{"formula": "VMo2O6", "sg": "P42/mnm", "xc": "r²SCAN+U", "ΔHf [eV atom⁻¹]": -2.2}
{"formula": "Ag5TiS4", "sg": "Cm", "xc": "r²SCAN+rVV10", "ΔHf [eV atom⁻¹]": -0.5}
{"formula": "BaZrO2", "sg": "P4mm", "xc": "r2SCAN meta-GGA", "ΔHf [eV atom⁻¹]": -3.0}
{"formula": "Ca5VP4", "sg": "P1", "xc": "r2SCAN meta-GGA", "ΔHf [eV atom⁻¹]": -1.1}
{"formula": "Co2Au2Se5", "sg": "Pm", "xc": "r²SCAN+rVV10", "ΔHf [eV atom⁻¹]": -0.2}
{"formula": "AuGaHfO3", "sg": "C2/c", "xc": "r2SCAN meta-GGA", "ΔHf [eV atom⁻¹]": -2.4}
{"formula": "Mn2CoRh", "sg": "Immm", "xc": "r2SCAN meta-GGA", "ΔHf [eV atom⁻¹]": -0.3}
{"formula": "Pt2InSb", "sg": "Pmn21", "xc": "r²SCAN+rVV10", "ΔHf [eV atom⁻¹]": -0.5}